DFT results

According to GGA-PBEsol, L12 PtNi₃ (111) (6.2 Å slab) has a mean nearest-neighbour distance of 2.503 angstrom, a slab thickness between the outermost nuclei of 4.152 angstrom and a closest atom–atom distance of 2.486 angstrom.

According to GGA-PBEsol, CmPd₃ (111) [Pm-3m] (7.1 Å slab) (remark: not the ground state) has a mean nearest-neighbour distance of 2.828 angstrom, a slab thickness between the outermost nuclei of 4.885 angstrom and a closest atom–atom distance of 2.812 angstrom.

At the r²SCAN level, intermetallic La₂Pd₂In (100) [P4/mbm] (7.8 Å slab) shows a mean nearest-neighbour distance of 2.908 angstrom, a slab thickness between the outermost nuclei of 6.375 angstrom and a closest atom–atom distance of 2.822 angstrom.

At the GGA-PBEsol level, intermetallic Nb₅Mo (010) [Cmmm] (6.8 Å slab) shows a mean nearest-neighbour distance of 2.739 angstrom, a slab thickness between the outermost nuclei of 4.489 angstrom and a closest atom–atom distance of 2.711 angstrom.